Simulation summary

Formula	Space group	Case	Theory	Remark	Result
dissociation of adsorbed SiHCl3 into adsorbed SiHCl2 and Cl on the Co-covered, Si-terminated CoSi2(111) surface (5.4 Co nm⁻²)	-	1.12 nm² of surface per periodic cell	rev-vdW-DF2	this method missed its lab check on clean surfaces' barriers; the program warned about an electronic state; DFT didn't follow the whole path	activation energy of the reverse reaction from the separately adsorbed products 1.84 eV; energy of the activated complex relative to the reactant in the gas phase -0.74 eV
H interstitial in amorphous Ga-Zn-O (Ga:Zn = 1:2)	-	sample #6 (156 atoms), Fermi level at the CBM, relative to ½H2	r²SCAN	a learned potential made the glass; the activation energy is too high, to judge by measurements	combined formation (lowest) and long-range migration energy, E_f + E_b, in the +1 charge state 0.31 eV
pristine NiAl(110)	-	ordered monolayer of the carboxylic acid C8H8O2 (R-COOH → RCOO* + ½ H2, R = benzyl), surface density 3.46 molecules per nm², 2 in each cell	rev-vdW-DF2	not checked against measurements	reaction energy per molecule relative to the uncoated surface and gas-phase molecules (negative = favorable) -1.95 eV; ΔE_rxn per unit area (vs uncoated surface + gas, negative if exothermic) -6.7 eV/nm²; surface work function prior to functionalisation 4.91 eV
m-hafnium oxide	-	calcium-hydrogen pair (Ca(Hf)–H(i)), ground-state structure at each charge state q	r²SCAN	the pair may not be bound; not checked against measurements	relaxation volume in charge state -3 with the Fermi level at the valence band maximum 14.6 Å³; Ω_rel for q = -3 with E_F at the conduction-band minimum 12.0 Å³; change in formation energy per unit tensile biaxial strain in the (001) plane for charge state -3 with the Fermi level at the valence band maximum -244 meV/%; dE_f/dε (uniaxial stress ∥ [100], tensile ε > 0, q = -3, E_F = E_VBM) -192 meV/%
amorphous 2:2:1 indium-gallium-zinc oxide	-	O atom (of a hydroxyl; neighbours Zn at 2.02 Å (which has 4 O), Ga at 2.03 Å (5 O), In at 2.30 Å (6 O); H at 0.971 Å; 0.97 Å from the defect) at interstitial H (charge +1; as a hydroxyl; nearest metals Ga at 2.4 Å, In at 2.5 Å, Ga at 2.5 Å, Zn at 2.6 Å and Ga at 2.9 Å), broadened by 1 eV, energy scale aligned to the experimental peak of ZnO	LAK with a full core hole on r²SCAN geometries	not checked against measurements; a learned potential made the glass	σ_peak (O K-edge absorption, 1st of 4 peaks) 1.70 Mb; O K-edge XAS peak cross-section (peak 2 of 4) 0.66 Mb; σ_peak (O K-edge XAS, peak 3 of 4) 0.44 Mb; peak absorption cross section σ_peak at the oxygen K edge (4th peak out of 4) 0.44 Mb
reaction AlH(Me-amd)* → Al(Me-amd)* + H* on Al/Ru-terminated RuAl(110)	-	Me-amd: N,N'-dimethylacetamidinate	optB88-vdW//rev-vdW-DF2	this method puts whole depositions too far uphill	reaction energy with each species adsorbed separately 0.18 eV
CoAl (cobalt aluminide)	Pm-3m, No. 221	brittle cleavage parallel to the (111) crystallographic plane, complementary Al- and Co-terminated surfaces, initial interplanar distance 0.81 Å at the cleavage plane	r²SCAN+rVV10 on r²SCAN geometries	not checked against measurements	relaxed W_sep (1×1 cell, total for the two surfaces) 6.64 J/m^2
clean (110) face of GaAs	-	reaction PH2C(CH3)3(g) → PHC(CH3)3* + H* (dissociative adsorption; PHC(CH3)3 goes to the As atom and H to the Ga atom) at two top atoms that face each other across a trough (bare Ga and bare As), cell cross-section 1.35 nm² parallel to the surface	r²SCAN+rVV10	-	P-As bond length of the newly formed bond in the product 2.31 Å; H-Ga bond length of the newly formed bond in the product 1.56 Å
RuO2 (ruthenium dioxide)	P42/mnm, No. 136	diffusion of interstitial sulfur, fast-diffusion direction, almost isotropic	r²SCAN+rVV10 + harmonic transition-state theory on rescaled r²SCAN geometries and vibrations	not checked against measurements; run without spin, though r2SCAN would give the crystal moments; a lower path may have been missed; most of the impurity would be trapped at vacancies, so a measured diffusivity would be lower	log10 diffusivity (m²/s, T = 100 °C) -27.9; log10 diffusivity (m²/s, T = 400 °C) -18.3; log10 diffusivity (m²/s, T = 800 °C) -13.8; apparent activation energy of the diffusion coefficient at 400 °C 1.60 eV; log10 D_0 (D_0 in m²/s, T = 400 °C) -6.3
aqueous [Sc(C2H4NO2)(OH)(H2O)4]⁺	-	pentagonal bipyramidal, singlet, ligand bound by 1 amine N and 1 carboxyl O; ligand, in any protonation state: glycinate	B3LYP-D4/C-PCM with no outer waters	-	d(Sc–O_carboxyl) 2.132 Å; scandium–amine nitrogen bond length 2.333 Å; Sc–O_OH distance 1.939 Å; shortest bond distance between scandium and an aqua ligand 2.251 Å; length of the longest scandium–water bond 2.326 Å
4H-silicon carbide	-	nitrogen-silicon pair (NC–SiC), 4H polytype, charge +1, on the C site with 4 Si at 1.89 Å and the C site with 4 Si at 1.88 to 1.90 Å, atom: C with 4 Si at 1.88 to 1.91 Å, 3.0 Å from the defect	r²SCAN ΔSCF	such values missed their lab check	C 1s BE shift referenced to the same crystallographic site in the pristine host 0.56 eV; ΔE_B(C 1s) relative to the perfect-crystal C site average 0.59 eV; initial-state term of ΔE_B(C 1s) (defective minus perfect crystal, same site) 0.60 eV; final-state relaxation contribution to the C 1s BE shift from the perfect-lattice value at the same site -0.04 eV
amorphous Ga-Zn oxide (Ga:Zn = 1:5)	-	Zn atom (bonded to 4 O at 1.91 to 2.12 Å), defect-free, quenched sample 4	LAK on r²SCAN geometries	such values missed their lab check; a learned potential made the glass	nuclear quadrupole coupling constant C_Q of ⁶⁷Zn 23.7 MHz
amorphous Al2O3 with an amorphous ZrO2 overlayer	-	O atom (bonded to 1 Al at 1.86 Å and 2 Zr at 2.09 to 2.14 Å; 2.3 Å from the defect's centre; 0.1 Å into the amorphous ZrO2 from the interface) at an O vacancy (charge +2; 1.8 Å into the amorphous ZrO2 from the interface) in a stack	HSE	one small model of the interface; includes a wider rearrangement of the stack	oxygen partial atomic charge (IAO scheme, ground state) -0.84 e
amorphous In-Ga-Zn oxide (In:Ga:Zn = 1:1:2)	-	O atom (neighbours Ga at 1.94 Å (which has 4 O), Zn at 2.00 Å (4 O), Zn at 2.02 Å (3 O), Zn at 2.04 Å (4 O); 2.5 Å from the defect) at an O vacancy (charge 0; the missing O was bonded to 2 In and 2 Zn; nearest metals Zn at 1.6 Å, In at 1.9 Å, In at 2.4 Å, Zn at 2.6 Å and Ga at 3.3 Å), 1 eV broadening, energy scale calibrated to ZnO's measured peak	LAK with a full core hole on r²SCAN geometries	such values missed their lab check; a learned potential made the glass	oxygen K-edge photoabsorption onset (defined by σ reaching 0.25 Mb) 532.34 eV; intensity-weighted mean energy of the O K-edge absorption (528–548 eV) 538.50 eV; O K-edge XAS peak position (1st of 2 peaks) 534.5 eV; O K-edge absorption peak energy (2nd of 2 peaks) 544.8 eV
amorphous 4:1:1 indium-gallium-zinc oxide	-	metal with a share of the trapped electrons at an O vacancy holding one H (charge -1; with two electrons trapped on metals)	r²SCAN ΔSCF	not checked against measurements; a learned potential made the glass; most sites may ionize in a larger cell; some sites aren't minima in HSE06; some sites include a lasting rearrangement of the glass; most sites are probably less stable than at charge +1	Ga 2p binding energy shift scatter (1σ, 9 sites where the selected atom is Ga) 0.21 eV; In 3d binding energy shift scatter (1σ, 33 sites where the selected atom is In) 0.25 eV
second transition state in the aqueous oxidation of the Si-Si bond of Si(OH)-Si at a corner of a ten-atom cage cut from silicon and capped with H, as on a (111) face (a cluster model of silicon) by H2SO5	-	3 further explicit waters, etchant at 1 mol/L, its parts already together, multistep oxidation; at this point: Si-O forms, Si-Si breaks, O-O breaks and 2 H transfers	B3LYP-D4/C-PCM	-	distance between the central Si and the leaving Si 2.419 Å; magnitude of the imaginary wavenumber 417 1/cm